First-principles data

Within DFT (PBEsol), trigonal LiNbO3 is found to have a bulk elastic modulus of 114 GPa. Measurements on it find a bulk modulus of 117.38 GPa (trigonal, single crystal, 298 K, Hill average of single-crystal constants, adiabatic, ultrasonic pulse).
Within DFT (PBEsol), neutral N in an interstitial position in Hf2CSn MAX phase (P63/mmc, No. 194) (32-atom simulation cell) is found to have a mean density of states in a window of roughly ±0.4 eV centred on EF of 0.325 states/eV per atom.
a (110)-oriented CuP2 surface (P21/c, No. 14) (10.6 Å thick film) was studied in DFT (r2SCAN), where its mean nearest-neighbour (NN) spacing equals 2.224 Å, its slab thickness d between the centres of the outermost atoms equals 9.748 Å and its minimum nearest-neighbour distance equals 2.195 Å.
Within DFT (PBEsol), the neutral F vacancy in a sheet of WO2F2 (20-atom cell, chemical potentials of the pure elements) (remark: doubtful) is found to have a defect formation enthalpy ΔHf of 4.5 eV.